With r²SCAN, we obtain for the (110) surface of Ta3W5 in P4/mmm (9.0 Å film) (remark: doubtful) a near-Fermi-level density of states (DOS, window half-width ≈ 0.2 eV) of 0.650 states/eV per atom.

Calculations on Cl substituting for F in RbH2OF in Pnma (1 in 8) with PBEsol yield a substitutional energy of 1.90 eV.

With PBEsol, we obtain for the (100) surface of tetragonal ordered CdSe0.5Te0.5 in P4/nmm, tetragonal (8.3 Å thick film) a γ_surf of 0.18 J/m2.

With PBEsol, we obtain for tetragonal AlCaIr2Zr in I-4m2, tetragonal a near-Fermi-level density of states (DOS, window half-width ≈ 0.2 eV) of 0.502 states/eV per atom, a Hill shear modulus of 34.30 GPa, a modulus of elasticity (Hill average) of 94.46 GPa, an elastic tensor component C11 of 149.2 GPa, an elastic tensor component C12 of 107.6 GPa and an elastic tensor component C13 of 109.4 GPa.